With optB88-vdW//rev-vdW-DF2, we obtain for the reaction Rh(acac)(CO)2* → Rh(CH3C(O)CHC(CH2)O)(CO)2* + H* on Rh(111) precovered with 10.2 O per nm² (1.57 nm² cell, acac: acetylacetonate) (remark: the same calculation in rev-vdW-DF2 missed its lab check on clean surfaces' barriers; it binds differently on the clean surface) a TS energy shift, covered minus clean surface, gas-referenced of 3.05 eV.

With r²SCAN, we obtain for Y at the Al position in α-alumina (R-3c) a net atomic charge of Y from Bader analysis, defect charge state 0 of 2.18 e.

With r2SCAN with a full core hole, we obtain for an O atom (neighbours Ga at 1.85 Å (which has 4 O), Ga at 1.86 Å (4 O), In at 2.30 Å (6 O); 2.38 Å from the defect) at an O vacancy (charge 0; the missing O was bonded to 1 In and 3 Ga; nearest metals Ga at 1.4 Å, Ga at 1.5 Å, Ga at 2.4 Å, In at 2.4 Å and Ga at 3.2 Å) in In-Ga-Zn oxide (amorphous, 1:3:2 metal atomic ratio) (1 eV broadening, energies calibrated against the measured ZnO peak) (remark: not checked against measurements; a learned potential made the glass) an O K-edge absorption cross section at the 1st of 4 peaks of 1.17 Mb, an O K-edge XAS peak cross-section (peak 2 of 4) of 1.01 Mb, a σ_peak (O K-edge XAS, peak 3 of 4) of 0.69 Mb and a photoabsorption cross-section σ at O K-edge peak 4 of 4 of 0.38 Mb.

With r2SCAN+rVV10, we obtain for NH3 adsorbed on Ir(111)-(2×2)-O with 0.25 ML O in fcc hollows (non-dissociative adsorption, θ = 0.98 nm⁻²) (remark: not checked against measurements) an adsorption energy E_ads (negative = exothermic) of -1.74 eV.

Calculations on the etch step *OH + *OH → *O + H2O(g) (H2O forming from OH and a neighbouring OH; once the site has reacted with 2 HBr) on ZrO2(-111) (monoclinic phase, bare surface) (1.33 nm² slab cell) with RPBE//r2SCAN+rVV10 (remark: not checked against measurements; a better way to the gas may need less; a higher saddle may lie on the way; the initial surface may have a lower form; the saddle covers only a later part of the step) yield an overall barrier including desorption (largest rise from any state to a later one) of 1.85 eV.

Calculations on c-[C(O)CH2CHCHCHCHCHCH]* + O* → c-[C(O)CHCHCHCHCHCHCH]* + OH* on Cu(111) with rev-vdW-DF2 (remark: this method missed its lab check) yield an activation energy Ea (reference: reactants adsorbed separately) of 0.70 eV.

Calculations on gaseous HfH⁺ (singlet, cation of: hafnium monohydride) with ωB97X-D3(BJ) yield a q_Hirshfeld(Hf) of 1.09 e and a q_Hirshfeld(H) of -0.09 e.

Calculations on the band of the antisymmetric Si-Cl stretch of Cl bonded to Si (one mode per cell) at the reacting site before the step O-SiHCl2* + H2O → O-SiHCl(OH)* + HCl (earlier: SiHCl3 binds at O-H and loses Cl as HCl) on amorphous SiO2 with 4.1 OH/nm² (1.5 nm² per periodic cell) with GGA-PBEsol (remark: not checked against measurements; one small patch, and a learned potential made the glass; less sure, as it couples to atoms that were held) yield an out-of-plane IR intensity per cell of 23 km/mol.